Computed values

Formula; Space group; Method; RI (long-wavelength limit); Optical dielectric constant; Real refractive index (589 nm); Optical birefringence (λ → ∞); Birefringence value (Δn) at λ = 589 nm; Abbe number V_d
C8H4Cu3N7; C2/c; r2SCAN+rVV10 shifted to the HSE06 gap; 2.01; 4.05; 2.10; 0.329; 0.392; 14